Calculations on Ni(CO) adsorbed on Ni-precovered (15.6 nm⁻²) Si-terminated NiSi$_2$(111) (surface cell area 1.15 nm²) with rev-vdW-DF2 yield a net Bader charge on the adsorbate of -0.02 e, a work function change on adsorption of 0.19 eV and a highest harmonic wavenumber of the adsorbate of 2017 cm-1. With r2SCAN+rVV10, we obtain for NH$_2$ adsorbed on the clean NiO(100) surface (0.73 intact molecules per nm²) (remark: no Hubbard U) a net Bader charge on the adsorbate of -0.20 e, a vacuum level shift on adsorption of -0.29 eV and a magnitude of the adsorbate's Hirshfeld spin moment of 0.66 μB. Calculations on HBr on α-cristobalite SiO$_2$ (101) with 4.9 Cl per square nanometre (0.61 intact molecules per nm²) with r2SCAN+rVV10 yield a net Bader charge on the adsorbate of 0.00 e and a vacuum level shift on adsorption of -0.01 eV. Calculations on Si adatom on Ir(211) precovered with 3.7 Si atoms per nm² (surface cell area 1.09 nm²) with rev-vdW-DF2 yield a net Bader charge on the adsorbate of 0.71 e, a work function change on adsorption of -0.03 eV and a highest harmonic wavenumber of the adsorbate of 265 cm-1. Calculations on Ta(cyclo[CCHCHCHCH]) adsorbed on Si-terminated TaSi2(10-12) precovered with 11.8 Si per nm² (surface cell area 1.53 nm²) with rev-vdW-DF2 yield a net Bader charge on the adsorbate of 0.07 e, a work function change on adsorption of -0.39 eV and a highest harmonic wavenumber of the adsorbate of 3150 cm-1. Calculations on Al(CH3)Cp adsorbed on Al-terminated D023-ZrAl3(110) with rev-vdW-DF2 (remark: some starts fell apart, so it may be short-lived) yield a net Bader charge on the adsorbate of -0.44 e, a work function change on adsorption (one adsorbate per 1.47 nm²) of -0.28 eV and a highest harmonic wavenumber of the adsorbate of 3140 cm-1. With r2SCAN+rVV10, we obtain for NH$_2$ on alpha-Al$_2$O$_3$(1$\bar{1}$02) bearing 4.1 singly coordinated OH and 4.1 bridging OH per nm² (0.82 intact molecules per nm²) a net Bader charge on the adsorbate of -0.08 e, a vacuum level shift on adsorption of -0.45 eV and a magnitude of the adsorbate's Hirshfeld spin moment of 0.81 μB. With rev-vdW-DF2, we obtain for C$_6$H$_6$ on Si-precovered (17.7 nm⁻²), Si-terminated Mo$_3$Si(110) (surface cell area 1.35 nm²) (remark: the search may have missed a lower arrangement of the layer) a net Bader charge on the adsorbate of -0.02 e, a work function change on adsorption of -0.09 eV and a highest harmonic wavenumber of the adsorbate of 3090 cm-1. With rev-vdW-DF2, we obtain for a CCHCHCCHC surface species on tetragonal MoSi$_2$(110) with Mo and Si in the outermost layer a net Bader charge on the adsorbate of -3.94 e, a work function change on adsorption (one adsorbate per 1.25 nm²) of -0.19 eV and a highest harmonic wavenumber of the adsorbate of 3038 cm-1. With rev-vdW-DF2, we obtain for atomic H coadsorbed with a pre-existing PF$_3$ adlayer (1.8 nm⁻²) on Si-terminated CoSi$_2$(111) (surface cell area 1.12 nm²) a net Bader charge on the adsorbate of -0.41 e, a work function change on adsorption of -0.08 eV and a highest harmonic wavenumber of the adsorbate of 1492 cm-1. With r2SCAN+rVV10, we obtain for ZnEt2 adsorbed on bare RuO2(110) (coverage 0.85 per nm², intact) (remark: the slab's magnetism is unchecked; the slab's magnetism is probably much exaggerated; at best metastable, as a reacted form is lower in r2SCAN+rVV10) a net Bader charge on the adsorbate of 0.35 e, a work function change on adsorption of -0.64 eV and a magnitude of the adsorbate's Hirshfeld spin moment of 0.02 μB. Calculations on InMe3 adsorbed on bare Ni(100) (coverage 1.04 per nm², intact) with r2SCAN+rVV10 (remark: at best metastable, as a reacted form is lower in r2SCAN+rVV10) yield a net Bader charge on the adsorbate of 0.03 e, a work function change on adsorption of -1.28 eV and a magnitude of the adsorbate's Hirshfeld spin moment of 0.03 μB. With r2SCAN+rVV10, we obtain for octafluorocyclobutane adsorbed on amorphous HfO2 with 6.7 F per nm² (0.84 intact molecules per nm²) (remark: one small patch, and a learned potential made the glass; the surface is metastable, as it has a lower form) a net Bader charge on the adsorbate of -0.03 e and a vacuum level shift on adsorption of -0.37 eV. Calculations on Sc(N(CH3)2)3 adsorbed on Al/Sc-terminated Al3Sc(111) precovered with 3.4 N(CH3)2 per nm² (2.03 nm² cell) with rev-vdW-DF2 (remark: the layer rearranges into a higher form than its reference, and a lower one may exist; an adsorbed state may be short-lived) yield a net Bader charge on the adsorbate of -0.40 e, a work function change on adsorption of 0.06 eV and a highest harmonic wavenumber of the adsorbate of 3038 cm-1. Calculations on HfH(NH)F* on Hf/N-terminated HfN(100) with rev-vdW-DF2 yield a net Bader charge on the adsorbate of -0.60 e, a work function change on adsorption (one adsorbate per 1.03 nm²) of 1.00 eV and a highest harmonic wavenumber of the adsorbate of 3437 cm-1. With rev-vdW-DF2, we obtain for N$_2$O adsorbed on CH$_2$CHCHCH$_2$-precovered Ru(0001) with 2.0 CH$_2$CHCHCH$_2$ per nm² (surface cell area 1.02 nm²) a net Bader charge on the adsorbate of -1.27 e, a work function change on adsorption of 0.35 eV and a highest harmonic wavenumber of the adsorbate of 858 cm-1. With rev-vdW-DF2, we obtain for CH$_3$ adsorbed on N(CH$_3$)$_2$-precovered Mo(110) with 4.5 N(CH$_3$)$_2$ per nm² (surface cell area 1.12 nm²) (remark: the layer rearranges into a higher form than its reference, and a lower one may exist) a net Bader charge on the adsorbate of -0.53 e, a work function change on adsorption of -0.04 eV and a highest harmonic wavenumber of the adsorbate of 2969 cm-1. With r2SCAN+rVV10, we obtain for Sn(NMe2)4 adsorbed on a free monolayer of WS2 (0.72 intact molecules per nm²) a net Bader charge on the adsorbate of 0.02 e and a vacuum level shift on adsorption of -0.39 eV. With r2SCAN+rVV10, we obtain for amorphous Si$_3$N$_4$ with 4.3 F and 4.3 NH per nm², with adsorbed O$_2$ (0.86 intact molecules per nm²) (remark: one small patch, and a learned potential made the glass; the surface is metastable, as it has a lower form; at best metastable, as a reacted form is lower in r2SCAN+rVV10) a net Bader charge on the adsorbate of -0.01 e, a vacuum level shift on adsorption of -0.03 eV and a magnitude of the adsorbate's Hirshfeld spin moment of 1.97 μB. With r2SCAN+rVV10, we obtain for Mo(CO)6 on substrate-free monolayer h-BN (coverage 0.74 per nm², intact) a net Bader charge on the adsorbate of -0.02 e and a vacuum level shift on adsorption of 0.00 eV. With rev-vdW-DF2, we obtain for adsorbed Al(CH$_3$)$_2$ on RhAl(110) (mixed Al/Rh termination, Al precoverage 9.9 nm⁻²) (surface cell area 1.01 nm²) a net Bader charge on the adsorbate of 0.33 e, a work function change on adsorption of -0.11 eV and a highest harmonic wavenumber of the adsorbate of 2991 cm-1. Calculations on Ni(cyclo[CCHCHCHCH])(CH$_2$CHCH$_2$) adsorbed on Al-terminated NiAl(100) with rev-vdW-DF2 (remark: an adsorbate's ring lies on the surface, and has nearly left its metal) yield a net Bader charge on the adsorbate of -3.08 e, a work function change on adsorption (one adsorbate per 1.0 nm²) of -0.53 eV and a highest harmonic wavenumber of the adsorbate of 3086 cm-1. Calculations on CH4 adsorbed on bare Nb(110) (coverage 0.81 per nm², intact) with r2SCAN+rVV10 yield a net Bader charge on the adsorbate of -0.06 e and a work function change on adsorption of -0.25 eV. Calculations on CH2C(C)CH adsorbed on Al/Cu-terminated η2-CuAl(001) (axes b < c < a) with rev-vdW-DF2 yield a net Bader charge on the adsorbate of -2.55 e, a work function change on adsorption (one adsorbate per 1.23 nm²) of 0.32 eV and a highest harmonic wavenumber of the adsorbate of 3042 cm-1.